First-principles data

| formula | space group | case | method | remark | electronic DOS in a window of about ±0.4 eV centered on the Fermi energy [states/eV per atom] |
|---|---|---|---|---|---|
| trigonal N2 O1 Ti6 | P-31m | Bi-on-Ti substitution, Bi doping level: 5.56% | r2SCAN meta-GGA | - | 0.550 |
| cubic Nb15 Ti1 | Pm-3m | neutral vacant Nb site (site 3 of 4), supercell of 32 atoms | r2SCAN meta-GGA | - | 1.185 |
| cubic Sc4 Sn3 | I-43d | - | GGA-PBEsol | doubtful: the average over energy may be far from the value at the Fermi level itself, and can even change the other way | 0.668 |
| Bi2Te3-type In2Te3 | R-3m | Na substituting for In, 1 in 14 | r²SCAN+rVV10 | doubtful: the cells may differ in a second way, such as a distortion that only some of them made, so their differences needn't come from the stated change | 0.372 |